Computed values

Calculations on RaCuO2 (space group P42/mmc) with r2SCAN+U yield a crystallographic density D_x of 8.34 g/cc and an energy above the convex hull of competing phases of 49 meV/atom.